Compound & Case & Method & Remark & Harm. freq. [1/cm] \\
\hline
SiO2(101) (α-cristobalite, 4.9 single silanols/nm²) & band of the symmetric Mo-Cl stretch of Cl bonded to Mo (one mode per cell) at the reacting site before the step O-MoCl4* + AlMe3 → O-MoMeCl3* + AlMe2Cl (earlier: MoCl5 binds at O-H and loses Cl as HCl), 1.6 nm² supercell & DFT (PBEsol) & such values missed their lab check in r2SCAN+rVV10 & 404 \\